* AgMg (space group Pm-3m): LDA computed E_gap 0.0 eV; vs measured: band gap 0 eV (metallic, no gap)
* Mg2HfSiO6 (space group R3): MACE-MPA-0 (machine-learned potential) ΔHf -3.0 eV atom⁻¹
* Ge3SiO8 (space group C2), +1% biaxial strain in the (001) plane: r2SCAN electron band mass 0.50 mₑ
* A-type Y2O3, [11-20], [0001] shear strain component = +3%: PBEsol low-frequency dielectric constant 19; vs measured: unstrained Y2O3 (cubic, Ia-3): static permittivity 15
* ordered Hf0.5Zr0.5Se2 (space group P-4m2), at 2 GPa: PET-OMAD-S (machine-learned potential) mean atomic volume 23 Å3/atom
* LiNbO3 (space group C2/m), (001) plane strained biaxially by -0.5%: PBE computed E_gap 3.6 eV; vs measured: unstrained LiNbO3 (trigonal, R3c): band gap 4.2 eV (single crystal)
* CdGeAs2 (space group Amm2), (001) plane strained biaxially by +1%: PBE computed E_gap 0.0 eV; vs measured: unstrained CdGeAs2 (I-42d): band gap 0.53 eV
* ordered GeS0.25Se0.75 (space group Pm), uniaxial [010] strain of -0.5%: PBE electron band mass 0.25 mₑ